{"compound": "Al6P5As", "space_group": "P3m1", "system": "neutral Al vacancy (site 1 of 6), 48-atom cell", "method": "vdW-DF-C09", "remark": "doubtful: the moment doesn't fit the electron count, so bands are partly filled on this k-mesh", "net spin moment of the cell [μB]": 1.203, "largest spin moment on one atom [μB]": 0.410}
{"compound": "CdCr2Se4", "space_group": "#141", "system": "substitutional Au on the Cd site, 1/4 substitution", "method": "DFT-PBEsol", "net spin moment of the cell [μB]": 22.98, "largest spin moment on one atom [μB]": 2.919}
{"compound": "GaAl5N6", "space_group": "#146", "system": "neutral Al vacancy defect (site 1 of 3), cell size N_atoms = 48", "method": "DFT-PBE", "net spin moment of the cell [μB]": 3, "largest spin moment on one atom [μB]": 0.421}
{"compound": "t-ZrO2", "system": "neutral Zr vacancy defect, cell size N_atoms = 24", "method": "DFT-PBE", "net spin moment of the cell [μB]": 4, "largest spin moment on one atom [μB]": 0.659}
{"compound": "2H-MoTe2", "space_group": "P63/mmc", "system": "Fe substituting for Mo, under -2% of biaxial strain in the (0001) plane, 1 in 8", "method": "DFT-PBE", "net spin moment of the cell [μB]": 0.000, "largest spin moment on one atom [μB]": 0.000}
{"compound": "ScSb3Te6", "space_group": "#8", "system": "neutral Te vacancy defect (site 3 of 6), cell size N_atoms = 30", "method": "PBE+D3(BJ)", "net spin moment of the cell [μB]": 0.001, "largest spin moment on one atom [μB]": 0.000}
{"compound": "HfNCl", "space_group": "R-3m", "system": "neutral N interstitial, under +1.6% of biaxial strain in the (0001) plane (on the ordered crystal's own axes), 24-atom cell", "method": "PBE+D3(BJ)", "net spin moment of the cell [μB]": 1, "largest spin moment on one atom [μB]": 0.320}
{"compound": "WZ AlAs", "system": "substitutional Ge on the Al site, 1/18 substitution", "method": "DFT (LDA)", "remark": "doubtful", "net spin moment of the cell [μB]": 0.011, "largest spin moment on one atom [μB]": 0.001}
{"compound": "GeBi2Te4", "system": "neutral Bi-on-Ge antisite defect in a sheet, in-plane strain εxx = εyy = +3%, 28 atoms per cell", "method": "DFT-PBE", "remark": "doubtful: the moment doesn't fit the electron count, so bands are partly filled on this k-mesh", "net spin moment of the cell [μB]": 0.506, "largest spin moment on one atom [μB]": 0.030}
{"compound": "Sc2Ga2SiO8", "space_group": "#12", "system": "neutral interstitial Li, cell size N_atoms = 39", "method": "DFT-PBEsol", "remark": "doubtful", "net spin moment of the cell [μB]": 0.335, "largest spin moment on one atom [μB]": 0.038}
{"compound": "rutile MnF2", "space_group": "#136", "system": "neutral F vacancy defect, cell size N_atoms = 24", "method": "DFT-PBEsol", "net spin moment of the cell [μB]": 1, "largest spin moment on one atom [μB]": 4.137}
{"compound": "orthorhombic perovskite BaPbO3", "system": "substitutional N on the O site (4-fold site), N doping level: 8.33%", "method": "revPBE", "remark": "doubtful: the moment doesn't fit the electron count, so bands are partly filled on this k-mesh", "net spin moment of the cell [μB]": 1.201, "largest spin moment on one atom [μB]": 0.379}